quadruple perovskite CaCu3Ti4O12, (211) facet
functional: r²SCAN
surface energy: 1.42 J/m²

Fe2AuGaTe4 in I-42m, (112) surface
functional: r2SCAN+rVV10
surface energy: 0.41 J/m²

Heusler Co2TaAl, (111) facet
functional: r²SCAN
surface energy: 3.11 J/m²

hexagonal La2O3 in P-3m1, no. 164, (0001) facet
functional: r²SCAN
surface energy: 0.80 J/m²

C15 ZrMo2 in Fd-3m, no. 227, (210) facet
functional: r²SCAN
surface energy: 2.86 J/m²

MgPdTe in F-43m, (310) surface
functional: r²SCAN
surface energy: 0.72 J/m²

monoclinic yttrium carbide Y3C2 in C2/m, no. 12, (001) facet
functional: r²SCAN
surface energy: 1.24 J/m²

triclinic MgSb2(PO4)2(OH)2 in P1, no. 1, (010) facet
functional: r²SCAN
surface energy: 0.43 J/m²

orthorhombic titanium palladium silicide TiPdSi in Pnma, no. 62, (101) facet
functional: r²SCAN
surface energy: 2.26 J/m²

cubic SiAs4Se8 in F-43m, no. 216, (311) facet
functional: r2SCAN+rVV10
surface energy: 0.31 J/m²

trigonal titanium tantalum indium nitride Ti3TaIn2N2 in P3m1, no. 156, (01-12) facet
functional: r²SCAN
surface energy: 1.73 J/m²

monoclinic lithium nickel iron oxide Li5Ni2Fe5O12 in P2/m, no. 10, (131) facet
functional: r2SCAN+U
surface energy: 0.91 J/m²

tetragonal intermetallic MnBe3 in P4/mmm, no. 123, (001) facet
functional: r²SCAN
surface energy: 2.40 J/m²

orthorhombic intermetallic Sc2Au in Pnma, no. 62, (201) facet
functional: r²SCAN
surface energy: 1.49 J/m²

Tm2NiSn6 in Cmmm, (150) surface, no spin
functional: r2SCAN+rVV10
surface energy: 1.12 J/m²

monoclinic Rb2TeSe4 in C2/m, no. 12, (110) facet
functional: r2SCAN+rVV10
surface energy: 0.26 J/m²

hexagonal hafnium germanide Hf5Ge3 in P63/mcm, no. 193, (10-10) facet
functional: PBEsol
surface energy: 2.02 J/m²

monoclinic copper beryllium gallium selenide CuBeGaSe3 in Cm, no. 8, (20-1) facet
functional: r²SCAN
surface energy: 0.56 J/m²

hexagonal scandium iron germanide ScFeGe in P-62m, no. 189, (11-20) facet
functional: r²SCAN
surface energy: 1.63 J/m²

Cr3GaN in P-4m2, (001) surface
functional: r²SCAN
surface energy: 1.56 J/m²

orthorhombic vanadium chromium boride V3Cr2B6 in Cmmm, no. 65, (151) facet, spin polarization neglected
functional: r²SCAN
surface energy: 3.20 J/m²

orthorhombic thulium manganese silicide TmMn4Si2 in Cmmm, no. 65, (061) facet
functional: r²SCAN
surface energy: 1.77 J/m²

Sr2IrN2 in I4/mmm, (001) surface
functional: r²SCAN
surface energy: 0.75 J/m²

LaAlSi2 in P-3m1, (10-13) surface
functional: r²SCAN
surface energy: 0.92 J/m²

Sc2Re2B2C in C2/m, (20-1) surface
functional: r²SCAN
surface energy: 2.21 J/m²

triclinic Bi3SbO7 in P-1, no. 2, (110) facet
functional: r2SCAN+rVV10
remark: may be polar
surface energy: 0.91 J/m²

hexagonal calcium silicide Ca3Si4 in P63/m, no. 176, (0001) facet
functional: r²SCAN
remark: may be polar
surface energy: 0.90 J/m²

Sr2YCu2GaO7 in Ima2, (411) surface
functional: r²SCAN
remark: may be polar
surface energy: 1.13 J/m²

tetragonal lead vanadium oxide PbVO3 in P4mm, no. 99, (110) facet
functional: r²SCAN
surface energy: 0.74 J/m²

tetragonal ordered In0.5Al0.5Sb in P-4m2, no. 115, (112) facet
functional: r2SCAN+rVV10
surface energy: 0.64 J/m²

tetragonal potassium gallium telluride KGaTe2 in I-42d, no. 122, (102) facet
functional: r2SCAN+rVV10
surface energy: 0.36 J/m²

monoclinic thallium chromium sulfide TlCr3S5 in C2/m, no. 12, (20-1) facet
functional: r²SCAN
surface energy: 0.45 J/m²